First-principles data

formula	symmetry	case	functional	remark	result
cubic Laves phase LaNi<sub>2</sub>	-	-	DFT-r2SCAN	-	vib. free energy (50 K) 23 meV per atom; vib. free energy (100 K) 18 meV per atom; vib. free energy (200 K) -7 meV per atom; vib. free energy (298 K) -42 meV per atom; vib. free energy (600 K) -196 meV per atom; vib. free energy (1000 K) -459 meV per atom
rhombohedral ordered Mg<sub>0.5</sub>Hg<sub>0.5</sub>Te	R3m, no. 160	conduction-band electrons	r²SCAN with spin–orbit coupling	The undoped crystal's own electrons and holes change the coefficient by 10 μV/K or more up to 10¹⁸ per cm³ at 900 K, and the second set's often at heavier doping and lower temperature too. Those values hang on the gap, and on giving electrons and holes the same relaxation time. r2SCAN usually makes a gap too narrow. HSE06 gives these bands a gap of 0.74 eV	Seebeck coefficient at 600 K and a carrier concentration of 1e+18 cm⁻³ -250 μV/K; Seebeck coefficient at 600 K and a carrier concentration of 1e+19 cm⁻³ -104 μV/K
tetragonal Fe<sub>5</sub>SiB<sub>2</sub>	I4/mcm, no. 140	-	DFT-r2SCAN	-	root-mean-square displacement of Fe along one axis at 298 K 0.062 Å; root-mean-square displacement of Si along one axis at 298 K 0.061 Å; root-mean-square displacement of B along one axis at 298 K 0.068 Å
monoclinic Hg<sub>2</sub>P<sub>3</sub>Cl	C2/c, no. 15	-	DFT-HSE06	-	high-frequency dielectric constant ε<sub>∞</sub> 9.02; optical refractive index 3.00; birefringence δ 0.214; normal-incidence reflectivity from ε<sub>∞</sub> 0.250; optical polarizability 23.3 Å³ per formula unit